WMoCr4S4Se8 (space group Cm, monoclinic) | DFT (PBEsol) (remark: doubtful: it includes the strain energy of another functional's geometry) | Cr2MoS2Se4–Cr2WS2Se4 mixing energy (P3m1 endmembers as reference) 4.353 meV atom⁻¹